DFT results

We ran r²SCAN+rVV10 on an MFM capacitor at 0 V (ferroelectric: Pca21 Hf0.5Zr0.5O2 (111), both electrodes: Ir (111)) (6 cation planes thick, ordered alloy, fcc Ir strained to fit the film, abrupt single-domain model, polarization counted from cubic fluorite, with 1/2 O removed and 1/2 F added for each outermost cation at its top interface, polarized toward the top interface, at the interface that the polarization points toward) (remark: not checked against measurements) and found that its areal density of contacts from the film's Zr to the electrode's Ir is 15.5 per nm², its shortest length of contacts from the film's Zr to the electrode's Ir is 2.86 Å and its mean length of contacts from the film's Zr to the electrode's Ir is 3.22 Å.